compound & space group & case & theory & remark & result \\
\hline
rhombohedral TaS$_{2}$H & R3m & - & HSE06+D3 & - & volume 15.1 Å³/atom \\
orthorhombic Cu$_{2}$SnS$_{3}$ (copper tin sulfide) & Imm2 & P = 3 GPa & LDA+SOC & - & density of states within about 0.2 eV of the Fermi level 0.057 states/eV per atom \\
orthorhombic Fe-Co-Ni compound Fe$_{6}$CoNi$_{3}$ & Amm2 & - & PET-OMat-S (machine-learned potential) & doubtful: the cell and its end members may not have kept one structure & energy of mixing from Fe3Co2 and Fe3Ni2 in the Fmmm structure 21.73 meV/atom \\
trigonal SrSi$_{2}$ (strontium silicide) & P$\bar{3}$m1 & - & r²SCAN & - & resistivity from phonons at 300 K (in the basal plane) 22.05 μΩ cm; resistivity from phonons at 300 K (along c) 35.27 μΩ cm; electron-phonon coupling constant λ 0.204; electrons' mean free path at 300 K 17.45 nm \\
monoclinic Ag$_{2}$ZnGeSeTe$_{3}$ & Cm & - & r2SCAN+SOC & - & density of states within about 0.2 eV of the Fermi level 0.053 states/eV per atom \\
monoclinic Sc-Hf-Zr-Ir compound Sc$_{3}$Hf$_{2}$ZrIr$_{6}$ & C2/m & - & N12 & doubtful: it includes the strain energy of another functional's geometry & formation energy -0.93 eV/atom \\
InGaSe2I2 & Cm & +1.5% biaxial strain in the (010) plane & HSE06+D3(BJ) & - & calculated band gap 2.03 eV \\
tetragonal NaAgZnSiTe$_{4}$ & I$\bar{4}$ & - & r²SCAN & without LO-TO splitting & highest zone-center phonon 348 cm-1 \\
orthorhombic In$_{7}$N$_{3}$As$_{3}$Sb & Imm2 & uniaxial strain ∥ [001]: -2.4%, transverse dimensions constant & PET-OMAD-S (machine-learned potential) & - & lowest optical phonon at the zone centre (negative if imaginary) 28.46 cm⁻¹ \\
tetragonal AgHg$_{2}$GaSe$_{4}$ (silver mercury gallium selenide) & I$\bar{4}$2m & - & HSE06 & - & calculated smallest direct gap 0.560 eV \\
tetragonal Hf$_{4}$C$_{3}$N & P4/mmm & - & r²SCAN & - & density of states within about 0.2 eV of the Fermi level 0.165 states/eV per atom \\
rhombohedral YAuO$_{2}$ (yttrium gold oxide) & R$\bar{3}$m & - & r²SCAN & - & onset of strong absorption (10 per μm) 3.142 eV; reflectance at 589 nm 17.79 %; refractive index at 589 nm 2.459; extinction coefficient at 589 nm 0.000; extinction coefficient at 193 nm 0.887 \\